Simulation summary

Compound	Case	Theory	Remark	Core-level Hf 4f7/2 binding-energy shift (relative to the substrate's own line) [eV]
monoclinic HfO₂(1̄11) hydroxylated to 2.3 bridged and 2.3 terminal OH groups/nm²	surface Hf atom (bonded to 6 O, and to O of the adsorbate; 1.6 Å below the adsorbate-free surface's top heavy atom) beside the adsorbed product of the step O-AlMeCl* + H2O → O-AlCl(OH)* + CH4 (earlier: AlMe2Cl monomer binds at O-H and loses Me as CH4), adsorbate coverage of 0.76 per nm²	HSE06 ΔSCF on r²SCAN+rVV10 geometries	its lab check passed, but had no case like this; the product may have lower forms; less sure for a transition metal in a compound	0.24